Computed values

Task: estimate the r2SCAN+rVV10 result for Mo(110) + 7.2 F/nm² (adsorbed on the bare surface) (lateral cell area of 0.84 nm²).
Answer: number of broken back bonds in the cell 0.0

Task: estimate the r2SCAN meta-GGA result for cleavage fracture on a (0001) plane decorated with Al_Ru substitutional defects in Ru (#194) (Al areal density 3.95 nm⁻², i.e. 1 per 4 in-plane primitive cells, uncharged cell, interlayer spacing 2.13 Å at the cut).
Answer: largest atomic magnetic moment (rigidly separated, far apart) 0.52 μB

Task: estimate the r2SCAN meta-GGA result for an O atom (bonded to 2 In and 1 Ga; 3.87 Å from the defect) at interstitial H (charge +1; as a hydroxyl; nearest metals Ga at 2.5 Å, Ga at 2.6 Å, In at 2.6 Å, Ga at 2.9 Å and Zn at 3.1 Å) in InGaZnO4 (amorphous) (remark: not checked against measurements; a learned potential made the glass; without the cell's charged background, about 0.2 eV higher per unit of positive charge; with the core hole its sign may differ).
Answer: initial-state O 1s binding-energy shift (relative to its element's mean in the defect-free film) -0.08 eV and initial-state O 1s binding-energy shift (relative to the same atom without the defect) 0.28 eV

Task: estimate the HSE06 on r2SCAN+rVV10 geometries result for polar o-Hf0.5Zr0.5O2 co-doped with cation-site Nb (12.5%) and anion-site N (6.25%) (unstressed, one Hf14Zr14Nb4O60N4 SQS, +P to −P along the lowest unconstrained path located, 32 f.u. switched) (remark: not checked against measurements).
Answer: switching barrier 45.9 meV per formula unit

Q: What does r2SCAN-D4//PBE0-D3(BJ) give for the gas-phase reaction Ru(CO)5 → Ru(CO)4 + CO (remark: this method missed its lab check)?
A: The bond dissociation enthalpy at 298 K is 151.0 kJ/mol.

Task: estimate the r2SCAN+rVV10 result for Cl2 adsorbed on β-Si3N4(0001) with 6.0 OH and 6.0 NH per nm² (coverage 0.67 per nm², intact) (remark: the surface is metastable, as it has a lower form).
Answer: shortest nonbonded distance from adsorbate Cl to surface O 2.76 Å and largest change in Cl-Cl bond length on adsorption 0.011 Å

Q: What does ωB97M-V/SMD//B3LYP-D4 give for the second transition state in the aqueous cleavage of the Si-Si bond of SiH(OH)-Si on an edge of a ten-atom cage cut from silicon and capped with H, as on a (100) face (a cluster model of silicon) by OH⁻ (3 further explicit waters, etchant at 1 mol/L, associative path; at this point: Si-Si breaks)?
A: The Si-Si Wiberg bond order (bond to the leaving group) is 0.75, the intrinsic atomic orbital charge on the central Si is 0.94 e and the intrinsic atomic orbital charge on the leaving Si is -0.13 e.

Q: What does HSE06 on r2SCAN+rVV10 geometries give for polar orthorhombic (Pca21) HfO2 with Gd on 3.12% of the cation sites and Ta on 3.12% of the cation sites (unstressed, one Hf30GdTaO64 SQS, +P to −P along the lowest unconstrained path located, 32 f.u. switched) (remark: 4f levels left out)?
A: The theoretical band gap (at the transition state) is 5.38 eV.

Task: estimate the r2SCAN+rVV10 result for a surface N atom (bonded to 5 Ti, and to Si of the adsorbate; 0.3 Å above the adsorbate-free surface's top heavy atom) beside intact adsorbed SiCl4 on bare TiN(100) surface (θ = 0.86 nm⁻²) (remark: at best metastable, as a reacted form is lower).
Answer: shortest bond length N-Ti 2.27 Å, longest bond length N-Ti 2.43 Å and bond length N-Si (to the adsorbate) 1.71 Å

Task: estimate the DD-r2SCAN result for the Ge self-interstitial (Ge_i) in zinc-blende Si0.5Ge0.5 (#216) (ordered compound, not a random alloy, M_tot(q = +2) = 0 μB, M_tot(q = +1) = 1 μB) (remark: one charge is never the lowest (negative U); such values missed their lab check).
Answer: vertical emission energy if radiative (electron capture at charge +2) 0.28 eV, vertical photoionization energy (electron release from charge +1) 0.47 eV, vertical emission energy if radiative (hole capture at charge +1) 0.63 eV and vertical photoionization energy (hole release from charge +2) 0.82 eV

Q: What does r2SCAN+rVV10 give for the reaction Si-O + HF → Si-F + H-O of one molecule with one Si-O bond in amorphous phase of Si2N2O (at the product geometry following scission of a representative 1.64 Å bond in a 122° Si–O–Si linkage, attacked Si originally attached to 1 O and 3 N, leaving-group O to 2 Si) (remark: a learned potential made the glass; other bonds change too; the attacked bond doesn't fully break)?
A: The Bader charge of the attacked Si is 3.12 e, the Bader charge of the leaving O is -1.53 e, the Bader charge of the molecule's F is -0.88 e and the Bader charge of the transferred H is 0.65 e.

Q: What does PBEsol ΔSCF on r2SCAN+rVV10 geometries give for a Cl atom (in ClMoO2; bonded to Mo, and to Ti of the surface) of the adsorbed product of the step MoO2Cl2 → MoO2Cl* + Cl* on clean (101)-oriented anatase-type TiO2 surface (θ = 0.86 nm⁻²) (remark: its lab check passed, but had no case like this; the product may have lower forms)?
A: The core-level Cl 2p3/2 binding energy (from the vacuum level of the adsorbate-free surface, calibrated to one measured line) is 205.10 eV.

Task: estimate the scalar-relativistic PBE0 result for an isolated pair of neutral Al and Mo atoms (lowest electronic state found, head-on collision, by centre-of-mass energy) (remark: not checked against measurements).
Answer: distance of closest approach (at 1000 eV) 0.511 Å and distance of closest approach (at 3000 eV) 0.3392 Å

Task: estimate the HSE06-D3(BJ)//r2SCAN+rVV10 result for the etch step *Hf + *OH + HF(g) + H2O(g) → *Hf-F + H2O(g) + H2O(g) (HF turning OH into H2O, with H2O as the proton's relay) on amorphous HfO2 with 6.7 OH per nm² (1.19 nm² cell) (remark: not checked against measurements; a better way to the gas may need less; one patch of a glass that a learned potential made).
Answer: desorption energy of both gaseous products 1.08 eV

Task: estimate the scalar-relativistic PBE0 result for an isolated neutral S–K atom pair (lowest-lying state found, measured from the free-atom dissociation limit) (remark: not checked against measurements).
Answer: interaction energy (0.15 Å apart) 10690.7 eV, interaction energy (0.2 Å apart) 6135.3 eV, interaction energy (0.25 Å apart) 3894.3 eV, interaction energy (0.3 Å apart) 2692.9 eV, interaction energy (0.35 Å apart) 1875.9 eV and interaction energy (0.4 Å apart) 1328.5 eV

Q: What does r2SCAN+rVV10 give for the reaction Mo(CO)6 → Mo(CO)5* + CO at a full inhibitor layer of butylamine (bound by BuNH2 + OH* → C4H10N* + H2O; 3.6 per nm²) on amorphous Al2O3 with 7.2 OH per nm² (1.11 nm² cell) (remark: an unconfirmed saddle; one patch of a glass that a learned potential made; the slab has a lower form)?
A: The Bader charge of the reacting O atom at the transition state is -1.41 e, the Bader charge of the reacting Mo atom at the transition state is 1.47 e and the Bader charge of the reacting C atom at the transition state is 1.13 e.

Task: estimate the optB88-vdW//r2SCAN+rVV10 result for the reaction WF6 → WF5* + F* (opening one of the surface's Si-O bonds) on methylated amorphous SiO2 (a model of SiOCH), with 2.8 Si-CH3 and 1.4 OH per nm² (1.45 nm² cell) (remark: r2SCAN+rVV10 missed its lab check on barriers; one patch of a glass that a learned potential made; the slab may have a lower form).
Answer: activation barrier (from the adsorbed state) 1.12 eV and transition-state energy (relative to the separated reactants) 0.51 eV

Task: estimate the ωB97M-V/SMD//B3LYP-D4 result for the aqueous cleavage of the Si-Si bond of SiH2(OH)-SiH2BH3⁻ (a cluster model of boron-doped silicon) by HF2⁻ (with 3 extra explicit water molecules and 1 M etchant, via an associative route) (remark: this method missed its lab check; the change with temperature is unreliable; continuum solvation is poor at so high a charge).
Answer: Gibbs energy barrier at 80 °C (largest rise from the reactants or any minimum reached first) 144.4 kJ/mol and log10 of the Eyring rate per bond in s⁻¹ (80 °C, 1 mol/L of etchant) -8.5

Task: estimate the r2SCAN+rVV10 result for the etch step *CuI + *I → CuI2(g) (the Cu is an adatom, and takes I from the terrace) on Cu(111) with 1.1×10¹⁴ I/cm² on its terrace (lateral cell area of 0.88 nm²).
Answer: Bader charge of the reacting I atom at the transition state -0.33 e

Q: What does r2SCAN+rVV10 give for zinc blende GaN co-doped with 4.17% Zn and 4.17% Si on the cation sites (σ = 0, single SQS configuration, Ga44Zn2Si2N48) (remark: not checked against measurements)?
A: The lattice constant a is 4.479 Å.

Q: What does r2SCAN meta-GGA give for a Zn atom (bonded to 5 O; to 4 O without the defect; 2.61 Å from the defect) at interstitial H (charge -1; as a hydroxyl; nearest metals In at 2.5 Å, In at 2.6 Å, Zn at 2.6 Å, Zn at 2.7 Å and In at 2.9 Å) in amorphous InGaZnO_x (In/Ga/Zn molar ratio 5/1/6) (remark: such values missed their lab check; a learned potential made the glass; it may ionize in a larger cell; metals trap two of the electrons, and in HSE06 such forms are almost never as stable as charge +1; includes a lasting rearrangement of the glass)?
A: The quadrupole coupling C_Q of ⁶⁷Zn is 18.7 MHz and the field-gradient asymmetry η is 0.34.

Task: estimate the transition-state theory on rev-vdW-DF2//r2SCAN+rVV10 result for the reaction SiH2* → SiH* + H* (decomposition of an adsorbed fragment; the group's H moves to a surface Si atom that is bonded to its site) bridging neighbouring atoms of two dimers in one row (Si and Si) on otherwise clean Si(001)-2×1 with its in-plane lattice constant strained by +3.0% (2.51 nm² slab cell) (remark: r2SCAN+rVV10 missed its lab check on barriers; a bare dimer is flat rather than buckled in some state; a state with two lone dangling bonds may have a lower, spin-polarized form; its electronic state is in doubt; on this stretched face a flat dimer may be lower; the reference surface isn't in its lowest form).
Answer: log10 of the rate constant of crossing the barrier in s⁻¹ (from the start of the path, 400 °C) 9.1, log10 of the rate constant of crossing the barrier in s⁻¹ (from the start of the path, 600 °C) 10.0, log10 of the rate constant of crossing the barrier in s⁻¹ (from the start of the path, 800 °C) 10.7 and log10 of the rate constant of crossing the barrier in s⁻¹ (from the start of the path, 1000 °C) 11.1

Task: estimate the DD-RSH-CAM result for a Si interstitial defect (Si_i) in ZB GaAs.
Answer: distance from the Si atom to its nearest neighbour, Ga (charge -1) 2.30 Å

Q: What does rev-vdW-DF2 give for CH3F/NiAl(110) with mixed Al/Ni termination?
A: The zero-point energy change on adsorption is 0.03 eV, the net Bader charge on the adsorbate is -0.08 e, the work function change on adsorption (one adsorbate per 0.94 nm²) is -0.72 eV and the highest harmonic wavenumber of the adsorbate is 3072 cm-1.

Q: What does PBEsol on HSE06 geometries give for an In-for-Si substitution (InSi) in 4H-SiC (4H polytype, charge 0, spin 1/2, on the hexagonal site of Si, about C1 symmetry, nucleus: Si with 4 C at 1.85 to 1.89 Å, 1.85 Å from the atom with the most spin)?
A: The net spin on the atom (in its Voronoi cell) is 0.004 electrons.

Task: estimate the HSE06 on r2SCAN geometries result for a Ga atom (bonded to 4 O; to 5 O without the defect; 2.30 Å from the defect) at an O vacancy (charge 0; the missing O was bonded to 3 Ga; nearest metals Ga at 1.4 Å, Ga at 1.5 Å, Ga at 2.3 Å, Ga at 3.2 Å and Ga at 3.6 Å) in Ga2O3 (amorphous) (remark: such values missed their lab check; a learned potential made the glass).
Answer: quadrupole coupling C_Q of ⁷¹Ga -26.6 MHz

Task: estimate the rev-vdW-DF2 on r2SCAN+rVV10 geometries result for single Rh atom on freestanding pristine monolayer TiS2 in the 1T phase (remark: the same calculation in r2SCAN+rVV10 missed its lab check).
Answer: binding energy (at its deepest site, against the free atom, positive if bound) 5.13 eV and energy relative to the free atom (at the transition state for passing through) -3.46 eV

Q: What does r2SCAN meta-GGA give for a F interstitial defect (F_i) in Au (#225)?
A: The relaxation volume (216-site supercell) is 20.2 Å³, the distance from the defect atom to the nearest Au atom is 2.26 Å and the Bader charge of the F defect atom is -0.68 e.

Q: What does B2GP-PLYP-D3(BJ)//ωB97X-D3(BJ) give for the gas-phase ion-pair formation e⁻ + InF3(py) → InF3⁻ + pyridine⁺ + e⁻ (py: pyridine) (remark: not checked against measurements)?
A: The thermochemical threshold energy at 0 K is 8.31 eV.

Q: What does ωB97X-D3(BJ) give for gaseous WFCl2⁺ (triplet, cation of: dichlorofluorotungsten) (remark: a ground state's spin is unsure)?
A: The harmonic wavenumber (mode 1 of 6 in ascending order) is 63 cm-1, the harmonic wavenumber (mode 2 of 6 in ascending order) is 83 cm-1, the harmonic wavenumber (mode 3 of 6 in ascending order) is 130 cm-1, the harmonic wavenumber (mode 4 of 6 in ascending order) is 459 cm-1, the harmonic wavenumber (mode 5 of 6 in ascending order) is 487 cm-1 and the harmonic wavenumber (mode 6 of 6 in ascending order) is 793 cm-1.

Task: estimate the rev-vdW-DF2 result for cyclo[CH(SiH2)CHCHCHCH] adsorbed on Co/Si-terminated CoSi(100).
Answer: shortest bond from adsorbate Si to surface Co 2.27 Å, shortest bond from adsorbate Si to surface Si 2.68 Å, shortest bond from adsorbate H to surface Co 1.57 Å, shortest bond from adsorbate C to surface Co 2.02 Å, shortest bond from adsorbate C to surface Si 1.95 Å and longest Si-H bond length within the adsorbate 1.77 Å

Task: estimate the harmonic transition-state theory on RPBE//rev-vdW-DF2 result for the reaction AlH(MeCp)* → Al(MeCp)* + H* on Al/Sc-terminated Al3Sc(111).
Answer: log10 of the forward rate constant in s⁻¹ (200 °C) 11.2, log10 of the forward rate constant in s⁻¹ (300 °C) 11.6, log10 of the forward rate constant in s⁻¹ (400 °C) 11.8 and log10 of the backward rate constant in s⁻¹ (300 °C, per site at unit coverages) 8.9